{"compound": "Cs2LiCo(CN)6", "space_group": "Fm-3m, cubic", "method": "r²SCAN", "remark": "has imaginary modes", "lowest phonon frequency ω_min (imaginary shown as negative) [cm-1]": -28, "maximum phonon frequency [cm-1]": 2224}
{"compound": "BiFeO3 (bismuth ferrite)", "space_group": "Pm, monoclinic", "method": "r²SCAN+U", "remark": "has imaginary modes", "lowest phonon frequency ω_min (imaginary shown as negative) [cm-1]": -65, "maximum phonon frequency [cm-1]": 697, "ωLO,max at Γ [cm-1]": 680}